monoclinic Co2Cu5 (#12); EAM (force field); bulk modulus 130 GPa
monoclinic CrRh2Pt3 (#8); PET-OMat-S (machine-learned potential); bulk modulus 233 GPa
MgZnGeSi2O8 (Cm); rigid-ion Morse (force field); bulk modulus 140 GPa
V10Ge7 (P-31m); MACE-MPA-0 (machine-learned potential); bulk modulus 154 GPa
orthorhombic Y2NiP (#38); SevenNet-0 (machine-learned potential); bulk modulus 82 GPa
CsRbAu2 (Amm2); PET-OMat-S (machine-learned potential); bulk modulus 12 GPa
monoclinic Y3Ag2Si4 (#12); PET-OMat-S (machine-learned potential); bulk modulus 85 GPa
monoclinic Ni2Cu3AlIn4 (#8); MACE-MPA-0 (machine-learned potential); bulk modulus 93 GPa
orthorhombic ZrTi2Ni4Si4 (#71); PET-OMat-S (machine-learned potential); bulk modulus 166 GPa
CuAgHgSiS4 (I-4); r2SCAN meta-GGA; bulk modulus 72 GPa
monoclinic Ru2IrRhCo5Pt (#8); MACE-MPA-0 (machine-learned potential); bulk modulus 243 GPa
Sc8SnSiGe2S4 (C2/m); MACE-MPA-0 (machine-learned potential); bulk modulus 74 GPa
NbMo2N3 (P6322); PET-MAD-S 1.6 (machine-learned potential); bulk modulus 282 GPa
Hf2Co2Zn (Immm); DFT (PBEsol); bulk modulus 168 GPa
rhombohedral SrCa2Zn2Ga7 (#166); DFT (PBEsol); bulk modulus 58 GPa
monoclinic Ti4Co2Al5 (#10); r2SCAN meta-GGA; bulk modulus 127 GPa
Co5Pd (P-3m1); DFT (PBEsol); bulk modulus 236 GPa
monoclinic Pb3S2Se (#11); MACE-MPA-0 (machine-learned potential); bulk modulus 47 GPa
hexagonal Y3CuAg2Al3 (#189); PET-MAD-S 1.6 (machine-learned potential); bulk modulus 76 GPa
triclinic MgIn2SeSTe2 (#1); PET-OMat-S (machine-learned potential); bulk modulus 25 GPa
tetragonal ordered Hg0.4Zn0.6S0.8Se0.2 (#119); PET-OMat-S (machine-learned potential); bulk modulus 58 GPa
monoclinic Ge2SnTe4 (#12); SevenNet-0 (machine-learned potential); bulk modulus 29 GPa
tetragonal W6Mo (#139); DFT (PBEsol); bulk modulus 318 GPa
Ag2Ga4As2SeS3 (C2); PET-OMat-S (machine-learned potential); bulk modulus 57 GPa